Within DFT-PBEsol, the Ru–vacancy pair in fcc Al (in the lowest form on its migration path) (remark: a rival form or path lies close; this method missed its lab check) is found to have a relaxation volume ΔV_rel of -15.3 Å3. The ligand transfer O* + SOCl2 → O-SOCl* + Cl*, which hands Cl to a top Hf atom (originally bonded to 6 O) on clean monoclinic HfO2(-111) surface (1.31 nm² cell) was studied in r²SCAN+rVV10 (remark: the saddle covers only a later part of the step), where its Bader atomic charge of the reacting hafnium atom in the transition-state structure equals 2.71 e, its Bader atomic charge of the reacting oxygen atom in the transition-state structure equals -1.29 e, its Bader atomic charge of the reacting sulfur atom in the transition-state structure equals 2.01 e and its Bader atomic charge of the reacting chlorine atom in the transition-state structure equals -0.51 e. octafluorocyclobutane adsorbed on Si(100)-(2×1), with one Cl on each dimer atom (coverage 0.85 per nm², intact) was studied in r²SCAN+rVV10, where its d_min(F_ads···Cl_surf), nonbonded equals 3.26 Å. A Zn atom (bonded to 4 O at 1.92 to 2.06 Å) in InGaZnO4 quenched into the amorphous state at 3 K ps⁻¹ (defect-free, quenched sample 5) was studied in LAK on r²SCAN geometries (remark: such values missed their lab check; a learned potential made the glass), where its nuclear quadrupole coupling constant C_Q of ⁶⁷Zn equals 25.2 MHz.